DFT results

Experiment gives BaO (rock salt, Fm-3m) a longitudinal speed of sound of 4.528 km/s (296 K, adiabatic, Hill average of single-crystal constants, ultrasonic pulse), a transverse speed of sound of 2.436 km/s (single crystal, 298 K, Hill average from single-crystal constants, ultrasonic pulse) and a Debye temperature of 291.6 K (298 K, from elastic constants, Hill average of single-crystal constants). BEEF-vdW gives BaO (F-43m) a longitudinal wave velocity of the polycrystalline aggregate of 3.560 km/s, a transverse acoustic velocity v_T in polycrystalline form of 1.438 km/s and an elastic-constant Debye temperature T_D of 161.9 K. rev-vdW-DF2 predicts that ScHfIrCu (F-43m, cubic) has a computed band-gap energy of 0.00 eV. r2SCAN+rVV10 predicts that a (110)-oriented surface of MgAg8Sn2 (C2/m, monoclinic) (3.9 Å film) has an average DOS within approximately ±0.2 eV of the Fermi level of 0.395 states/eV per atom. HSE12 predicts that Nb replacing Bi (site 1 of 3) in nevskite (BiSe) (1 in 18) (remark: doubtful: the moment doesn't fit the electron count, so bands are partly filled on this k-mesh) has a computed gap between the highest occupied and lowest unoccupied levels of 0.000 eV, a total spin moment per cell of 1.5 Bohr magnetons and a maximum local spin moment of 1.577 Bohr magnetons. PBEsol+SOC gives Ba replacing Ce (21-fold site) in CeNiB4 (I4/mmm, tetragonal) (1 in 4) an average DOS within approximately ±0.4 eV of the Fermi level of 0.875 states/eV per atom. Experimentally, CoTe (B8, P63/mmc) has a density of 8.77 g/cm³. r2SCAN+rVV10 predicts that CoTe (P4/nmm) has a cell parameter a of 3.709 angstrom, a unit-cell edge length c of 6.037 angstrom, a density of 7.460 g/cm³, a mean distance to the closest neighbouring atom of 2.454 angstrom and an avg. interlayer spacing of 6.037 angstrom. HISS predicts that a (100)-oriented surface of YNbSn (P4/nmm, tetragonal) (4.2 Å film) (remark: doubtful: it includes the strain energy of another functional's geometry) has a specific surface energy of 1.63 J/m². HSE gives Mg2TiSiN4 (Pmn21) a computed band-gap energy of 4.07 eV.